Simulation summary

| formula | space group | case | theory | remark | result |
|---|---|---|---|---|---|
| clean Cu(110) | - | band of the symmetric N-C stretch of CH3 bonded to N (one mode per cell) at the reacting site after the step SiMe3(NMe2) → SiMe3* + NMe2*, 1.1 nm² cell | DFT-PBEsol | not checked against measurements; the product may have lower forms | out-of-plane IR intensity per cell 11 km/mol |
| regular Si–O bond near the interface between amorphous SiO2 and amorphous HfO2 on top of it | - | 1.3 Å into the amorphous SiO2 from interface 1, total charge 0, reaction: among the atoms of Si-O + NH3, a step that breaks Hf-O, Hf-O, Si-O, Si-N and N-H and forms Si-N and O-H | DFT-r2SCAN | one path at one site in one model; may include a change elsewhere in the stack; not checked against measurements | formation energy of the initial state from the neutral site and gas-phase NH3 0.17 eV; E_FS − E(site⁰) − E(NH3, gas) 0.64 eV |
| amorphous In-Ga-Zn oxide (In:Ga:Zn = 1:1:2) | - | O atom (bonded to 3 Zn; 3.23 Å from the defect) at interstitial H (charge +1; as a hydroxyl; nearest metals Zn at 2.3 Å, Zn at 2.4 Å, Ga at 2.8 Å, Zn at 3.1 Å and Ga at 3.2 Å) | DFT-r2SCAN | such values missed their lab check; a learned potential made the glass | ¹⁷O QCC (C_Q) 5.38 MHz; quadrupolar asymmetry 0.51 |
| fluorinated monoclinic ZrO2(-111), with 18.0 F per nm² | - | reaction Zr(PMe3)* + 4 F* → Zr vacancy + ZrF4(PMe3)(g) at a top Zr atom (originally bonded to 6 F; already out on the surface, 6.4 Å from its lattice site), in a rebuilt form of the surface, 1.33 nm² cell | RPBE//r2SCAN+rVV10 | not checked against measurements; a state may be metastable; the surface has many rebuilt forms, and lower ones may exist; the surface is metastable, as it has a lower form | desorption energy (E_des) of the etch product 0.68 eV |
| amorphous SiO2 with one OH group per six Si atoms (Si36O75H6 model) | - | reaction Si-O + CH3OH → Si-OCH3 + H-O of one molecule with one Si-O bond, at one 1.64 Å bond picked as typical, with the attacked Si bonded to 4 O, and the leaving O to 2 Si at an angle of 132° to the bond, at the transition state | r2SCAN+rVV10 | the glass is a bond-switching model; leaves out any barrier to the bond's final parting | atoms-in-molecules (AIM) charge on the Si undergoing attack 3.27 e; atoms-in-molecules (AIM) net charge of the leaving oxygen -1.57 e; Bader charge of the oxygen from the molecule -1.34 e; Bader effective charge of the H atom that undergoes transfer 0.67 e |
| hydrogen-free diamond(100) (2×1) symmetric-dimer surface | - | surface C atom (bonded to 3 C, and to C of the adsorbate; 0.1 Å above the adsorbate-free surface's top heavy atom) beside reacted SiMe3Cl (split into C2H6ClSi (on C) and CH3 (on C)), coverage 0.99 per nm² | r2SCAN on r2SCAN+rVV10 geometries | other products may be lower | C Bader charge (ground state) 0.03 e; q_Bader(C) with the core hole (hole charge included) -0.92 e |
| cubic aluminium | Fm-3m | interstitial-interstitial H–N complex, 108-site supercell | RPBE on rescaled r2SCAN geometries | not checked against measurements | maximum binding energy among the configurations examined (attraction positive) 0.138 eV |
| 4H-carborundum | - | pair made of a Mg-on-Si substitution and a P-on-C substitution, in its lowest form at each charge | DFT-HSE06 | not checked against measurements | relaxation volume ΔV_rel of the -1 charge state, Fermi energy at the valence band edge 18.0 Å^3; relaxation volume ΔV_rel of the -1 charge state, Fermi energy at the conduction band edge 17.6 Å^3; ∂E^f/∂ε_biax, (001) plane, tensile ε > 0, q = -1, E_F = VBM -522 meV/%; strain coefficient of the formation energy for uniaxial stress along [100], tension positive, charge state q = -1, E_F = VBM -206 meV/% |
| O vacancy with added H near the interface of SiO2 on relaxed Si0.5Ge0.5(001) | - | 0.0 Å into the amorphous SiO2 from interface 1 | TASK | one site in one model; shallow levels aren't counted | q(E_F = E_VBM), Si0.5Ge0.5 1 e; favored charge state under n-type-limit conditions, E_F = E_C of Si0.5Ge0.5 -1 e |
| cleavage of the Si–O bond in the Sn silicate model cluster Si(OH)3-OSn(OH)3 by aqueous H3PO4 | - | 3 further explicit waters, etchant at 1 mol/L, associative path | PBE0-D3(BJ)/SMD//B3LYP-D4 | this method missed its lab check; in ωB97M-V/SMD it lies below a neighboring minimum, so is no barrier from that side; includes the metal's uptake of water; the metal may hold too few waters; forms with a further bridge, which can be much lower, were left out | relative free energy of the second transition structure (H transfer) at 25 °C, with the sum of the isolated reactants set to zero -10.0 kJ/mol; G(TS4) − G(separated reactants) for H transfer at 25 °C 2.4 kJ/mol |
| cubic zinc monosulfide | F-43m | Na interstitial at the (111) intrinsic stacking fault, charge +1 | HSE06 on r2SCAN geometries | not checked against measurements | minimum segregation energy over sites in the planar fault, for the side of the polar fault on which the defect has the lower energy, negative if bound to the fault -0.418 eV |
| isolated O adatom on Ru(10-10) | - | - | DFT-PBEsol | - | minimum adatom–Ru distance at the TS of the lowest-barrier hop 1.91 Å; z_TS − z_top(clean) for the lowest-barrier hop 1.08 Å; QTAIM (Bader) charge at the saddle point of the lowest-barrier hop -0.81 e; adatom spin moment magnitude (Hirshfeld) at the lowest-barrier hopping saddle point 0.00 Bohr magnetons |
| transition state 1 for breaking the Hf–O bond of the HfO2 model cluster Hf(OH)3–OHf(OH)3 by H2O2 in aqueous solution, with the O–O bond of H2O2 staying intact | - | 3 further explicit waters, etchant at 1 mol/L, a path on which the metal first binds the new group; at this point: Hf-O forms | B3LYP-D4/C-PCM | - | magnitude of the unstable-mode frequency 178 cm⁻¹; length of the forming Hf–O bond 2.690 Å |
| hydroxylated (-111) face of monoclinic-phase ZrO2 bearing 4.5 bridging OH groups per square nanometer | - | C atom (bonded to 3 H and C) of intact adsorbed EtI, coverage 0.75 per nm² | r2SCAN ΔSCF on r2SCAN+rVV10 geometries | not checked against measurements | core-level C 1s binding-energy shift (relative to C bonded to 3 H and C in gaseous EtI) -0.83 eV; initial-state part of the C 1s shift (relative to C bonded to 3 H and C in gaseous EtI) 0.30 eV; final-state (screening) part of the C 1s shift (relative to C bonded to 3 H and C in gaseous EtI) -1.13 eV |
| hexagonal Ti2AlN | P6_3/mmc | Y diffusion by exchange with a vacancy, on Al's site, paired with a vacancy of Al | RPBE on r2SCAN geometries | the same calculation in r2SCAN missed its lab check; an upper bound | activation energy for diffusion with a frozen-in vacancy concentration 0.36 eV |
| tetragonal Ru2Al3 | I4/mmm | Y diffusion by exchange with a vacancy, on Ru's site, paired with a vacancy of Ru | PBEsol on r2SCAN geometries | not checked against measurements | solute–vacancy binding energy (positive = attractive) 0.99 eV |